Computed values

With PBEsol on HSE06 geometries, we obtain for the N self-interstitial paired with the N self-interstitial (Nᵢ–Nᵢ) in GaN (charge +1, spin 1/2, about C1 symmetry, nucleus: Ga with 4 N at 1.93 to 1.95 Å, 2.85 Å from the atom with the most spin) a quadrupole coupling eQVzz/h of ⁶⁹Ga of 15.5 MHz and a net spin on the atom (in its Voronoi cell) of 0.015 electrons.